First-principles data

Q: What does r²SCAN+rVV10 give for a surface O atom (bonded to C and Si; 1.3 Å below the surface's top heavy atom; one of 4 alike) of (101) surface of α-cristobalite SiO<sub>2</sub> with OCH<sub>3</sub> at a coverage of 4.9 nm⁻²?
A: The O–C bond length is 1.42 Å and the O–Si bond length is 1.62 Å.